DFT results

MgBi2Te4, sheet by PBEsol+D3 → electron affinity 4.25 eV